Simulation summary

transition-state theory on rev-vdW-DF2//r2SCAN+rVV10 run on a-SiO2 with an OH site density of 4.1 sites/nm², reaction [C4H7O2]* + MoCl5 → Cl* + [C4H7O2]MoCl4 at a full inhibitor layer of butanoic acid (bound by nPrCOOH + OH* → C4H7O2* + H2O; 3.4 per nm²), 10 Pa gas pressure, 1.45 nm² cell (remark: not checked against measurements; an unconfirmed saddle; one patch of a glass that a learned potential made; the slab has a lower form; with estimated vibrations) finished: Arrhenius activation energy of the reaction from the adsorbed state (400 °C) = 1.94 eV, log10 of the rate constant of the reaction from the adsorbed state in s⁻¹ (400 °C) = -1.3, log10 of the reverse rate constant in s⁻¹ (400 °C) = 0.4, log10 of the reaction probability per collision (400 °C) = -11.1
transition-state theory on rev-vdW-DF2//r2SCAN+rVV10 run on a-Si3N4 with 4.3 NH2/nm² and 4.3 NH/nm², reaction [C2H2N3]* + Mo(CO)6 → [C2H2N3]Mo(CO)5* + CO at a full inhibitor layer of 1,2,4-triazole (bound by triazole + NH2* → C2H2N3* + NH3; 3.4 per nm²), less one molecule per cell,, 10 Pa gas pressure, 1.16 nm² cell (remark: not checked against measurements; its edge-sharing tetrahedra may be unusually reactive; one patch of a glass that a learned potential made; the slab has a lower form; with estimated vibrations) finished: Arrhenius activation energy of the reaction from the adsorbed state (250 °C) = 1.33 eV, log10 of the rate constant of the reaction from the adsorbed state in s⁻¹ (250 °C) = 0.0, log10 of the reverse rate constant in s⁻¹ (250 °C) = 4.4, Arrhenius activation energy of desorption of the gaseous product (250 °C) = 0.17 eV, log10 of the rate constant of desorption of the gaseous product in s⁻¹ (250 °C) = 12.8, log10 of the reaction probability per collision (250 °C) = -11.6